Calculated properties

## barium thiosilicate (space group P2₁/m, monoclinic), at 300 K
r2SCAN+rVV10 results
50% quantile of the κ_L-weighted phonon frequency distribution: 34 cm⁻¹
90% quantile of the κ_L-weighted phonon frequency distribution: 109 cm⁻¹

## GaAlSe₃ (space group Cmc2₁, orthorhombic)
r2SCAN+rVV10 results
remark: without LO-TO splitting
top zone-centre optical mode: 339 cm⁻¹